Simulation summary

[HSE06-D3(BJ)//r²SCAN+rVV10 with a CCSD(T) cluster correction] a-SiO2 with a surface fluorine concentration of 4.1 at./nm², etch step (*O)3SiF + CH3F(g) → (*O)2SiF2 + *OCH3 (CH3F breaking the Si-O back bond), cleavage of the 1.61 Å bond of the Si initially coordinated by F at 1.56 Å and O at 1.61, 1.62 and 1.64 Å, cell area 1.45 nm² (remark: not checked against measurements; one patch of a glass that a learned potential made; one site of one small amorphous model; the surface is metastable, as it has a lower form): E_ads = E(surface + reactant) − E(surface) − E(reactant) = -0.31 eV
[RPBE at r²SCAN's lattice] theta-aluminum(III) oxide, nearest-neighbor H_i–Hf_Al pair, defect charge -2, Cs point symmetry: H–Al separation averaged over 2 neighbours of the defect's hydrogen atom (100-site supercell, single-k-point sampling) = 1.762 angstrom